First-principles data

| formula | symmetry | case | functional | substitution energy E_sub [eV] |
|---|---|---|---|---|
| Sn2GeSi3N8 | Pm | Al_Si center (site 3 of 3), substitution level 1/6 | MACE-MPA-0 (machine-learned potential) | 0.36 |